* amorphous indium-gallium oxide (3:1 In:Ga), O atom (bonded to 2 In and 2 Ga; to 1 In and 2 Ga without the defect; 3.89 Å from the defect) at interstitial H (charge +1; as a hydroxyl; nearest metals Ga at 2.5 Å, In at 2.5 Å, Ga at 2.7 Å, In at 2.7 Å and Ga at 3.0 Å): r²SCAN (remark: not checked against measurements; a learned potential made the glass; includes a lasting rearrangement of the glass; without the cell's charged background, about 0.2 eV higher per unit of positive charge; with the core hole its sign may differ) initial-state O 1s binding-energy shift (relative to its element's mean in the defect-free film) 0.12 eV, initial-state O 1s binding-energy shift (relative to the same atom without the defect) -0.16 eV